Computed values

According to DFT-PBEsol, substitutional Os on the Mo site at the 1/2⟨111⟩ edge dislocation in Mo (space group Im-3m) (b = 1/2⟨111⟩, line direction ⟨112⟩, slip plane (110), defect spacing of 7.7 Å along the line) (remark: the same calculation in r2SCAN missed its lab check in other metals) has a binding energy to the dislocation (positive = attractive) of 0.74 eV.
According to HSE06 on r2SCAN geometries, Zn_Ga at the As core of the 30° Shockley partial dislocation in AsGa (space group F-43m) (Burgers vector 1/6⟨112⟩, line along ⟨110⟩, glide plane (111), core structure: glide set, with its core atoms paired along the line, one defect per 16.0 Å of line) (remark: the same calculation in r2SCAN missed its lab check in Si; includes the potential of a charged line, which depends on the cell) has a defect–dislocation interaction energy at defect charge q = -1, with attraction counted as positive of 0.38 eV.
At the DFT (r2SCAN) level, Al_Si at a 30° Si-core Shockley partial on the (0001) basal plane of CSi (space group P63mc) (4H polytype, Burgers vector 1/3⟨1-100⟩, line along ⟨11-20⟩, glide plane (0001), core structure: glide set, with its core atoms paired along the line, one defect per 12.3 Å of line) (remark: this method missed its lab check in Si) shows a defect–dislocation interaction energy at defect charge q = -1, with attraction counted as positive of 0.35 eV.
According to RPBE on PBEsol geometries, Ar on Ru's site at the basal ⟨a⟩ edge dislocation in Ru (space group P63/mmc) (Burgers vector 1/3⟨11-20⟩, line along ⟨1-100⟩, glide plane (0001), one defect per 9.3 Å of line) (remark: the same calculation in r2SCAN missed its lab check in other metals) has a binding energy to the dislocation (positive = attractive) of 3.63 eV.
According to r2SCAN on PBEsol geometries, Hf_Cu at the 60° 1/2⟨110⟩ dislocation in Cu (space group Fm-3m) (b = 1/2⟨110⟩, line direction ⟨110⟩, slip plane (111), defect spacing of 7.6 Å along the line) (remark: this method missed its lab check) has a binding energy to the dislocation (positive = attractive) of 0.49 eV.
According to r2SCAN on PBEsol geometries, Sb_Rh at the 60° 1/2⟨110⟩ dislocation in Rh (space group Fm-3m) (b = 1/2⟨110⟩, line direction ⟨110⟩, slip plane (111), defect spacing of 8.0 Å along the line) (remark: this method missed its lab check in other metals) has a binding energy to the dislocation (positive = attractive) of 0.58 eV.
At the HSE06 on r2SCAN geometries level, Na replacing Ga at a screw-type threading dislocation with a c-type Burgers vector in GaN (space group P63mc) (b = [0001], line direction [0001], lowest-energy core found, one defect every 10.4 Å along the line) (remark: the same calculation in r2SCAN missed its lab check in Si) shows a binding energy to the dislocation (positive = attractive) at a Fermi level 1.36 eV above the VBM of 4.17 eV and a binding energy to the dislocation (positive = attractive) at a Fermi level 3.07 eV above the VBM of 1.90 eV.
According to dielectric-dependent r2SCAN hybrid on r2SCAN geometries, N dopant on the C lattice site at the Shockley partial with 30° between its line and Burgers vector in C (space group Fd-3m) (Burgers vector 1/6⟨112⟩, line along ⟨110⟩, glide plane (111), core structure: glide set, with its core atoms paired along the line, one defect per 10.1 Å of line) (remark: the same calculation in r2SCAN missed its lab check in Si) has a binding energy to the dislocation (positive = attractive) for a mid-gap Fermi level, charge state 0 at the core and +1 in the bulk of 2.38 eV.
At the RPBE on PBEsol geometries level, interstitial S at the 1/2⟨111⟩ screw dislocation in W (space group Im-3m) (Burgers vector 1/2⟨111⟩, line along ⟨111⟩, one defect per 8.2 Å of line) (remark: the same calculation in r2SCAN missed its lab check) shows a binding energy to the dislocation (positive = attractive) of 4.29 eV.
At the DFT (r2SCAN) level, Pb dopant on the Si lattice site at the Shockley partial with 30° between its line and Burgers vector in Si (space group Fd-3m) (Burgers vector 1/6⟨112⟩, line along ⟨110⟩, glide plane (111), core structure: glide set, with its core atoms paired along the line, one defect per 15.4 Å of line) (remark: this method missed its lab check) shows a defect–dislocation interaction energy at defect charge q = 0, with attraction counted as positive of 0.41 eV.
At the RPBE level, Mg on Co's site at the prismatic ⟨a⟩ edge dislocation in Co (space group P63/mmc) (Burgers vector 1/3⟨11-20⟩, line along [0001], glide plane (1-100), one defect per 8.2 Å of line) (remark: the same calculation in r2SCAN missed its lab check in other metals) shows a binding energy to the dislocation (positive = attractive) of 1.26 eV.
According to HSE06 on r2SCAN geometries, interstitial Cl at the 30° Shockley partial in Ge (space group Fd-3m) (Burgers vector 1/6⟨112⟩, line along ⟨110⟩, glide plane (111), core structure: glide set, with its core atoms paired along the line, one defect per 16.1 Å of line) (remark: the same calculation in r2SCAN missed its lab check in Si; an electronic state is unsure) has a binding energy to the dislocation (positive = attractive) for a mid-gap Fermi level, charge state -1 at the core and +1 in the bulk of 2.28 eV.
According to HSE06 on r2SCAN geometries, Mg_Cd at the Cd core of the 30° Shockley partial dislocation in CdTe (space group F-43m) (Burgers vector 1/6⟨112⟩, line along ⟨110⟩, glide plane (111), core structure: glide set, unreconstructed, one defect per 18.5 Å of line) (remark: the same calculation in r2SCAN missed its lab check in Si) has a binding energy to the dislocation (positive = attractive) at a Fermi level 0.38 eV above the VBM of 0.02 eV and a binding energy to the dislocation (positive = attractive) at a Fermi level 1.46 eV above the VBM of 0.02 eV.
According to DFT-PBEsol, interstitial O at the 1/2⟨110⟩ 60° dislocation in Ir (space group Fm-3m) (Burgers vector 1/2⟨110⟩, line along ⟨110⟩, glide plane (111), one defect per 8.1 Å of line) (remark: the same calculation in r2SCAN missed its lab check in other metals) has a binding energy to the dislocation (positive = attractive) of 1.95 eV.
At the r2SCAN on PBEsol geometries level, interstitial F at the 1/2⟨110⟩ 60° dislocation in Al (space group Fm-3m) (Burgers vector 1/2⟨110⟩, line along ⟨110⟩, glide plane (111), one defect per 8.5 Å of line) (remark: this method missed its lab check) shows a binding energy to the dislocation (positive = attractive) of 0.70 eV.
According to HSE06 on r2SCAN geometries, Be on In's site at the In core of the 30° Shockley partial in InP (space group F-43m) (Burgers vector 1/6⟨112⟩, line along ⟨110⟩, glide plane (111), core structure: glide set, with its core atoms paired along the line, one defect per 16.7 Å of line) (remark: the same calculation in r2SCAN missed its lab check in Si; includes the potential of a charged line, which depends on the cell) has a binding energy to the dislocation (positive = attractive) at a Fermi level 0.83 eV above the VBM of 0.96 eV and a binding energy to the dislocation (positive = attractive) at a Fermi level 1.33 eV above the VBM of 0.01 eV.